Computed values

formula  system  method  remark  s-electron gain inside the atomic sphere vs. the same atom with no defect
low-density amorphous InGaZnO$_4$ (4.75 g/cm³)  In atom (with a share of the trapped electrons; neighbours O at 2.20, 2.21 and 2.22 Å; nearest metal In at 2.81 Å; 2.24 Å from the defect) at an O vacancy (charge 0; the missing O was bonded to 3 In and 1 Ga; nearest metals In at 2.0 Å, Ga at 2.0 Å, In at 2.2 Å, In at 2.5 Å and Zn at 3.5 Å)  r²SCAN  a learned potential made the glass  0.19